DFT results

Calculations on a pair made of a substitutional Cd impurity at the Ga site and H in an interstitial position in GaP (in its lowest form at each charge) with DD-r2SCAN (remark: the pair may not be bound; not checked against measurements) yield a charge-state transition level (0/−2) referenced to the VBM of 1.96 eV, a rate of change with pressure of ET − EV for the (0/-2) level of -16 meV/GPa and a rate of change with pressure of EC − ET for the (0/-2) level of -2 meV/GPa.

With r²SCAN, we obtain for the F-for-O substitution in amorphous In-Ga oxide with 3 In to every 1 Ga (remark: a learned potential made the glass; not checked against measurements; a lower hop is often missed; one hop doesn't show how mobile it is) a standard deviation over sites of the lowest single-hop barrier for F migration, charge +1 of 0.56 eV.